Calculated properties

crystal, space group, theory, result
orthorhombic MgP6N12H4, Cmce, r2SCAN, ratio of bulk modulus to shear modulus 1.26; longitudinal elastic wave velocity (vl) 8.95 km/s; transverse acoustic velocity 5.56 km/s; Debye-averaged speed of sound 6.12 km/s; T_Debye 860 K; amorphous limit of the lattice thermal conductivity 2.5 W/mK
tetragonal La3SbN, P4/mbm, r2SCAN+rVV10, position of the reflectivity dip 540 nm; dip reflectance 15 %
hexagonal BaNi3S3, P63/m, r2SCAN, density of states at the Fermi level 0.35 per eV per atom
orthorhombic Ca2Pd2Bi, Immm, r2SCAN, single-crystal elastic constant C11 121 GPa; single-crystal elastic constant C12 86.6 GPa; single-crystal elastic constant C13 31.8 GPa; single-crystal elastic constant C22 91.7 GPa; single-crystal elastic constant C23 34.8 GPa; single-crystal elastic constant C33 98.1 GPa
tetragonal La3Mg5Ag2, P4/mbm, r2SCAN, EFG Vzz (Ag) -3.64 ×10²¹ V/m²; asymmetry parameter of the electric field gradient at Ag 0.64
tetragonal Sc5Rh4Ag, P4/mmm, r2SCAN, position of the reflectivity dip 420 nm; dip reflectance 29 %
monoclinic Zr2CoIrBi2, Pm, r2SCAN + spin-orbit coupling, valence-band spin splitting Δv 0.00 meV; k-linear spin-splitting coefficient of the valence band 0.05 eV Å; conduction band spin-splitting energy 24 meV; spin-splitting strength α in the conduction band 0.27 eV Å
tetragonal Ti4NbPd3, P4/mmm, r2SCAN, EFG Vzz (Nb) 7.82 ×10²¹ V/m²; asymmetry parameter of the electric field gradient at Nb 0.00; Nb quadrupolar coupling constant CQ (absolute value) 60.5 MHz; highest NQR transition frequency for Nb 10.1 MHz
cubic TlHg2UF6, Fm-3m, HSE06, max abs(m) in U atomic spheres 0.86 μB
RhPt6Al, P4/mmm, r2SCAN, resistivity–mean free path product along the worst axis 9.91 ×10⁻¹⁶ Ω m²; transport spin polarization 14 %
orthorhombic Sc3As2, Pnma, r2SCAN, bare intraband plasma frequency ħω_p 1.91 eV; smallest principal Drude plasma energy ħω_p 1.53 eV; lowest volume plasmon energy Ep 16.65 eV; total solar absorptance of an opaque surface 60 %; luminous transmittance T_lum for a 10 nm thin film 42 %; width of the hyperbolic region 0.00 eV
orthorhombic MnCoP2, Pmc21, r2SCAN, logarithmic volume derivative of the magnetic moment 3.06; bulk modulus under hydrostatic loading 159 GPa